α-manganese monosulfide, at 6 GPa by revPBE (remark: not the ground state; doubtful) → net moment 2.19 μB/atom